First-principles data

At the r2SCAN+rVV10 level, the reaction O-[C3H9Si]* + MoO2Cl2 → O-MoO2Cl* + [C3H9Si]Cl at a full inhibitor layer of (dimethylamino)trimethylsilane (bound by SiMe3(NMe2) + H* → SiC3H9* + C2H7N; 3.1 per nm²) on monoclinic HfO2(-111) hydroxylated to 2.3 OH/nm² at terminal sites and 2.3 OH/nm² at bridging sites (cell footprint 1.31 nm²) (remark: not checked against measurements) shows a reaction energy (from the separated reactants to the adsorbed products) of -1.17 eV and a reaction energy (from the separated reactants to the separated products) of -0.96 eV.